The reaction MoO2Cl2 → MoOCl2* + O* at a full inhibitor layer of butylphosphonic acid (bound by BuPO3H2 → PC4H10O3* + ½ H2; 5.7 per nm²) on clean Ru(0001) (1.57 nm² supercell, gas pressure 10 Pa) was studied in transition-state theory on r2SCAN+rVV10 (remark: not checked against measurements; an inhibitor lifts off the surface, over an unknown barrier; from a constrained structure, not a true saddle; includes a rearrangement of the surface; other bonds change too; the adsorbed precursor is ionized, so this holds only at about one per cell; the inhibitors move aside, over an unknown barrier; the reference layer relaxed to a lower form; the top may be a constrained point on the way into the layer; with estimated vibrations), where its log10 of the prefactor of the reaction from the adsorbed state in s⁻¹ at 400 °C equals 12.6 and its log10(k/s⁻¹) from the adsorbed state at 400 °C equals -7.2.
Within transition-state theory on r2SCAN+rVV10, the reaction O-[C5H13O2Si]* + Hf(OtBu)4 → O-Hf(OtBu)3* + [C5H13O2Si]OtBu (Hf(OtBu)4 = tetrakis(tert-butoxo)hafnium) at a full inhibitor layer of trimethoxy(propyl)silane (bound by Si(nPr)(OMe)3 + H* → SiC5H13O2* + CH4O; 2.8 per nm²) on amorphous SiO₂ with 4.1 OH per 100 Å² of surface (1.45 nm² supercell, gas pressure 10 Pa) (remark: not checked against measurements; from a constrained structure, not a true saddle; one patch of a glass that a learned potential made; the slab has a lower form; with estimated vibrations) is found to have a log10 of the prefactor of the reaction from the adsorbed state in s⁻¹ at 250 °C of 8.7 and a log10(k/s⁻¹) from the adsorbed state at 250 °C of -41.2.
The reaction Hf(NMe2)4 → Hf(NMe2)3* + NMe2* (Hf(NMe2)4 = tetrakis(dimethylamido)hafnium) on bare TiN(100) (1.16 nm² cell, gas at 10 Pa) was studied in transition-state theory on r2SCAN+rVV10 (remark: this method missed its lab check on sticking probabilities; crowded by its periodic images; with estimated vibrations), where its log10 of the prefactor of the reaction from the adsorbed state in s⁻¹ at 250 °C equals 12.3 and its log10(k/s⁻¹) from the adsorbed state at 250 °C equals 0.9.
The reaction [S]* + Mo(PhEt)2 → [S]Mo(PhEt)* + PhEt (Mo(PhEt)2 = bis(ethylbenzene)molybdenum) at a full inhibitor layer of butanethiol (bound by BuSH → C4H9* + S* + ½ H2; 2.7 per nm²) on clean W(110) (1.48 nm² supercell, gas pressure 10 Pa) was studied in transition-state theory on r2SCAN+rVV10 (remark: not checked against measurements; from a constrained structure, not a true saddle; with estimated vibrations), where its log10 of the prefactor of the reaction from the adsorbed state in s⁻¹ at 250 °C equals 11.6 and its log10(k/s⁻¹) from the adsorbed state at 250 °C equals -9.6.
The reaction [C5H7O2]* + Hf(NMe2)4 → NMe2* + [C5H7O2]Hf(NMe2)3* (Hf(NMe2)4 = tetrakis(dimethylamido)hafnium) at a full inhibitor layer of acetylacetone (enol) (bound by Hacac + OH* → C5H7O2* + H2O; 3.3 per nm²), less one molecule per cell, on amorphous HfO2 with 6.7 OH per nm² (1.19 nm² cell, gas at 10 Pa) was studied in transition-state theory on r2SCAN+rVV10 (remark: not checked against measurements; from a constrained structure, not a true saddle; one patch of a glass that a learned potential made; the constraint may raise the top; with estimated vibrations), where its log10 of the prefactor of the reaction from the adsorbed state in s⁻¹ at 250 °C equals 8.8 and its log10(k/s⁻¹) from the adsorbed state at 250 °C equals -8.8.
The reaction Hf(NMe2)4 → Hf(NMe2)3* + NMe2* (Hf(NMe2)4 = tetrakis(dimethylamido)hafnium) at a full inhibitor layer of butanethiol (bound by BuSH → C4H9S* + ½ H2; 5.9 per nm²), less one molecule per cell, on clean Mo(110) (1.54 nm² supercell, gas pressure 10 Pa) was studied in transition-state theory on r2SCAN+rVV10 (remark: not checked against measurements; a surface atom is drawn up, over an unknown barrier; from a constrained structure, not a true saddle; with estimated vibrations), where its log10 of the prefactor of the reaction from the adsorbed state in s⁻¹ at 250 °C equals 9.0 and its log10(k/s⁻¹) from the adsorbed state at 250 °C equals -50.4.
The reaction Mo(CO)6 → MoC6O6(NH2)* (in which the surface's Si-N bond parts, with what it took from the surface in brackets) at a full inhibitor layer of butanoic acid (bound by nPrCOOH + NH2* → C4H7O2* + NH3; 4.3 per nm²), less one molecule per cell, on a-Si₃N₄ slab terminated by NH₂ (4.3 nm⁻²) and NH (4.3 nm⁻²) (1.16 nm² supercell, gas pressure 10 Pa) was studied in transition-state theory on r2SCAN+rVV10 (remark: not checked against measurements; its edge-sharing tetrahedra may be unusually reactive; one patch of a glass that a learned potential made; the slab has a lower form; with estimated vibrations), where its log10 of the prefactor of the reaction from the adsorbed state in s⁻¹ at 250 °C equals 12.2 and its log10(k/s⁻¹) from the adsorbed state at 250 °C equals -4.9.
The reaction Ru(tmm)(CO)3 → Ru(tmm)(CO)2* + CO (Ru(tmm)(CO)3 = tricarbonyl(trimethylenemethane)ruthenium) at a full inhibitor layer of aniline (bound by aniline + OH* → C6H6N* + H2O; 3.9 per nm²), less one molecule per cell, on amorphous Ta₂O₅ with 4.7 OH per 100 Å² of surface (1.27 nm² supercell, gas pressure 10 Pa) was studied in transition-state theory on r2SCAN+rVV10 (remark: not checked against measurements; one patch of a glass that a learned potential made; the slab has a lower form; with estimated vibrations), where its log10 of the prefactor of the reaction from the adsorbed state in s⁻¹ at 250 °C equals 12.8 and its log10(k/s⁻¹) from the adsorbed state at 250 °C equals -6.1.
Within transition-state theory on r2SCAN+rVV10, the reaction O-[C3H9Si]* + MoCl5 → O-MoCl4* + [C3H9Si]Cl at a full inhibitor layer of (dimethylamino)trimethylsilane (bound by SiMe3(NMe2) + H* → SiC3H9* + C2H7N; 2.5 per nm²) on amorphous Si₂N₂O surface terminated with 1.7 NH₂, 3.4 OH and 3.4 NH groups per nm² (1.18 nm² supercell, gas pressure 10 Pa) (remark: not checked against measurements; from a constrained structure, not a true saddle; its edge-sharing tetrahedra may be unusually reactive; one patch of a glass that a learned potential made; the slab has a lower form; with estimated vibrations) is found to have a log10 of the prefactor of the reaction from the adsorbed state in s⁻¹ at 400 °C of 9.6 and a log10(k/s⁻¹) from the adsorbed state at 400 °C of -4.6.
Within transition-state theory on r2SCAN+rVV10, the reaction [C5H7O2]* + Hf(NMe2)4 → NMe2* + [C5H7O2]Hf(NMe2)3* (Hf(NMe2)4 = tetrakis(dimethylamido)hafnium) at a full inhibitor layer of acetylacetone (enol) (bound by Hacac + OH* → C5H7O2* + H2O; 3.0 per nm²) on hydroxylated m-ZrO₂(1̄11), bridging OH coverage 4.5 nm⁻² (1.33 nm² supercell, gas pressure 10 Pa) (remark: not checked against measurements; from a constrained structure, not a true saddle; with estimated vibrations) is found to have a log10 of the prefactor of the reaction from the adsorbed state in s⁻¹ at 250 °C of 7.1 and a log10(k/s⁻¹) from the adsorbed state at 250 °C of -30.1.
The reaction [C5H7O2]* + Mo(cht)(CO)3 → [C5H7O2]Mo(cht)(CO)2* + CO (Mo(cht)(CO)3 = tricarbonyl(cycloheptatriene)molybdenum) at a full inhibitor layer of acetylacetone (enol) (bound by Hacac + OH* → C5H7O2* + H2O; 3.6 per nm²), less one molecule per cell, on amorphous Al₂O₃ with 7.2 OH per 100 Å² of surface (1.11 nm² supercell, gas pressure 10 Pa) was studied in transition-state theory on r2SCAN+rVV10 (remark: not checked against measurements; a lower path may exist; from a constrained structure, not a true saddle; one patch of a glass that a learned potential made; the slab has a lower form; the top may be a constrained point on the way into the layer; with estimated vibrations), where its log10 of the prefactor of the reaction from the adsorbed state in s⁻¹ at 250 °C equals 11.8 and its log10(k/s⁻¹) from the adsorbed state at 250 °C equals -14.6.
Within transition-state theory on r2SCAN+rVV10, the reaction N-H* + Ru(chd)(CO)3 → N-Ru(CO)3(chd·H)* (with further changes of bonds; Ru(chd)(CO)3 = tricarbonyl(1,3-cyclohexadiene)ruthenium) on AlN(0001) surface terminated by NH₂ on three quarters of the top Al and by NH₃ on the remaining quarter (1.00 nm² supercell, gas pressure 10 Pa) (remark: this method missed its lab check on sticking probabilities; the polar slab has an unscreened field; with estimated vibrations) is found to have a log10 of the prefactor of the reaction from the adsorbed state in s⁻¹ at 250 °C of 13.6 and a log10(k/s⁻¹) from the adsorbed state at 250 °C of -10.9.